* BaO<sub>12</sub>Sn<sub>4</sub>Zn<sub>3</sub> (space group Im-3): r2SCAN meta-GGA rms displacement along one axis at 298 K (Ba) 0.062 Å, rms displacement along one axis at 298 K (Zn) 0.103 Å, rms displacement along one axis at 298 K (Sn) 0.055 Å, rms displacement along one axis at 298 K (O) 0.078 Å
* Ca<sub>2</sub>O<sub>6</sub>RhTi (space group P2<sub>1</sub>/c): r2SCAN meta-GGA rms displacement along one axis at 298 K (Ca) 0.082 Å, rms displacement along one axis at 298 K (Rh) 0.049 Å, rms displacement along one axis at 298 K (Ti) 0.063 Å, rms displacement along one axis at 298 K (O) 0.078 Å
* pseudowollastonite (CaSiO3) (space group C2/c): r2SCAN meta-GGA rms displacement along one axis at 298 K (Ca) 0.092 Å, rms displacement along one axis at 298 K (Si) 0.072 Å, rms displacement along one axis at 298 K (O) 0.101 Å
* F<sub>5</sub>FrK<sub>4</sub> (space group C2/m): r2SCAN meta-GGA rms displacement along one axis at 298 K (Fr) 0.132 Å, rms displacement along one axis at 298 K (K) 0.135 Å, rms displacement along one axis at 298 K (F) 0.147 Å
* Cu<sub>3</sub>SSe<sub>2</sub>TaTe (space group Cm): r2SCAN meta-GGA rms displacement along one axis at 298 K (Cu) 0.119 Å, rms displacement along one axis at 298 K (Ta) 0.081 Å, rms displacement along one axis at 298 K (Te) 0.100 Å, rms displacement along one axis at 298 K (Se) 0.100 Å, rms displacement along one axis at 298 K (S) 0.100 Å
* GaIr<sub>2</sub>Nb<sub>2</sub>Sb (space group I-42d): r2SCAN meta-GGA rms displacement along one axis at 298 K (Nb) 0.057 Å, rms displacement along one axis at 298 K (Ir) 0.057 Å, rms displacement along one axis at 298 K (Ga) 0.070 Å, rms displacement along one axis at 298 K (Sb) 0.060 Å
* B<sub>3</sub>KO<sub>6</sub>Zn (space group P-1): r2SCAN meta-GGA rms displacement along one axis at 298 K (K) 0.127 Å, rms displacement along one axis at 298 K (Zn) 0.098 Å, rms displacement along one axis at 298 K (B) 0.097 Å, rms displacement along one axis at 298 K (O) 0.114 Å
* B<sub>2</sub>CaO<sub>6</sub>Pt (space group R-3): r2SCAN meta-GGA rms displacement along one axis at 298 K (Ca) 0.078 Å, rms displacement along one axis at 298 K (Pt) 0.054 Å, rms displacement along one axis at 298 K (B) 0.070 Å, rms displacement along one axis at 298 K (O) 0.080 Å
* BaCoO<sub>8</sub>S<sub>2</sub> (space group P-1): r²SCAN+U rms displacement along one axis at 298 K (Ba) 0.121 Å, rms displacement along one axis at 298 K (Co) 0.099 Å, rms displacement along one axis at 298 K (S) 0.093 Å, rms displacement along one axis at 298 K (O) 0.127 Å
* orthorhombic samarium manganite: r²SCAN+U rms displacement along one axis at 298 K (Sm) 0.066 Å, rms displacement along one axis at 298 K (Mn) 0.063 Å, rms displacement along one axis at 298 K (O) 0.076 Å
* moganite (silicon dioxide) (space group C2/c): r2SCAN meta-GGA rms displacement along one axis at 298 K (Si) 0.077 Å, rms displacement along one axis at 298 K (O) 0.106 Å
* Cs2CuBr4 (space group Pnma): r²SCAN+rVV10 rms displacement along one axis at 298 K (Cs) 0.199 Å, rms displacement along one axis at 298 K (Cu) 0.164 Å, rms displacement along one axis at 298 K (Br) 0.212 Å